Simulation summary

Sr3Ga2S6 (I4/mmm) was studied in DFT (PBEsol), where its calculated band gap equals 0.00 eV.
BaCa3Sn2Sb4 (C2) (at 2 GPa) was studied in mBEEF, where its density of states within about 0.2 eV of the Fermi level equals 0.348 states/eV per atom.